DFT results

Formula; Space group; System; Method; Remark; Largest local magnetic moment on any atom [Bohr magnetons]; Minimum atomic magnetic moment m_min (negative when opposite to the largest moment) [Bohr magnetons]; Summed site magnetic moments Σm_i per 21-atom cell [Bohr magnetons]
CoSi; P213; free-standing 1.1 nm thick (100) film, 20 atomic layers, both faces Co/Si-terminated and cut 0.87 Å above the next Co/Si layer, with 5.2 N atoms/nm² adsorbed in an ordered layer on the top face; DFT-r2SCAN; "magnetic here, unlike the bulk, perhaps spuriously; functionals differ widely on its moments; the adsorbed layer is unstable against desorbing as molecules"; 0.84; -0.22; 2.63